{"formula": "Zr3Nb", "sg": "Cmcm", "xc": "r²SCAN", "optical dielectric constant (real part, 633 nm)": -6.2, "imaginary part of the relative permittivity at 633 nm": 26}
{"formula": "Ti2NbB4", "sg": "Immm", "xc": "r²SCAN", "bulk modulus [GPa]": 250}
{"formula": "Fr2TlBr4", "sg": "I4/mmm", "xc": "r2SCAN+rVV10", "optical absorption per unit volume of a small spherical particle in water between 400 and 700 nm [μm²/μm³]": 5.8, "optical absorption per unit volume of a small spherical particle in water between 700 and 1350 nm [μm²/μm³]": 14}
{"formula": "Zr4CuAl", "sg": "P4/mcc", "xc": "r²SCAN", "site-projected magnetic moment of Zr [μB]": 0.06}
{"formula": "Ca2NiSi2", "sg": "C2/m", "xc": "r²SCAN", "reflectivity (450 nm) [%]": 42, "reflectivity (550 nm) [%]": 49, "reflectivity (633 nm) [%]": 44, "reflectivity (650 nm) [%]": 43}
{"formula": "Hg2TeBr3", "sg": "P2_1/c", "xc": "r2SCAN+rVV10", "average volume per atom [A^3/atom]": 30.7}
{"formula": "ScCrC2", "sg": "P6_3/mmc", "xc": "r²SCAN", "remark": "metallic, and in good metals electrons carry most of the heat", "B/G": 1.37, "longitudinal acoustic velocity [km/s]": 8.81, "S-wave velocity VS [km/s]": 5.36, "mean sound velocity vm [km/s]": 5.92, "characteristic Debye temperature Θ [K]": 808, "lower limit of lattice thermal conductivity [W/m-K]": 2.3}
{"formula": "Rh5SnSi", "sg": "P4/mmm", "xc": "r²SCAN", "unscreened plasma frequency [eV]": 4.54, "Fermi velocity vF (rms) [×10⁵ m/s]": 4.07, "ρλ [×10⁻¹⁶ Ω m²]": 10.4, "ωp,min [eV]": 4.45, "ħω_p (max) [eV]": 4.59, "resistivity × MFP along the best axis [×10⁻¹⁶ Ω m²]": 9.69}